crystal	symmetry	method	result
EuSbSiO$_{6}$	P312, no. 149	the free ion's multiplets	free-ion μ$_{eff}$ of the f ion at 300 K 3.1 μ_B
CuMg$_{2}$Mn$_{3}$O$_{8}$	Cm, no. 8	DFT (r2SCAN)	V/N 10 A^3/atom
KPbBi	Pnma, no. 62	r²SCAN+rVV10	net magnetic moment μ 0.0 μB per atom
Ca$_{2}$Be$_{7}$N$_{6}$	R3, no. 146	DFT (r2SCAN)	net magnetic moment μ 0.0 μB per atom